First-principles data

compound; space group; system; functional; directionally averaged tensile surface stress [N/m]
Ag₃PdF₈ (0001) surface; R3̄m; outermost layer 3 F, subsurface F; r2SCAN meta-GGA; 0.8
MgNb2O6; Pbcn; (100) surface, ending in half a plane of Mg over O; r2SCAN meta-GGA; -3.2
Zr2Zn; I4/mmm; (101) surface, ending in Zr over Zn; r2SCAN meta-GGA; 3.1
Ca₁₀Bi₄O₃ (103) surface; I4/mmm; outermost layer half a layer of Ca, subsurface CaO; r²SCAN+rVV10; 1.0
Sr₂ScGaTe₅ (100) surface; Cmc2₁; outermost layer Sr₂ScGaTe₅, subsurface Sr₂ScGaTe₅; r²SCAN+rVV10; 0.1
Pt₂ZnAl₂ (101̄0) surface; P3̄m1; outermost layer half a layer of Zn, subsurface PtAl; r2SCAN meta-GGA; 0.7
YbCuSi; P63/mmc; (0001) surface, ending in half a plane of Yb over CuSi; r2SCAN meta-GGA; 0.0
YCo₂B₂ (103) surface; I4/mmm; outermost layer Co, subsurface B; r2SCAN meta-GGA; 1.5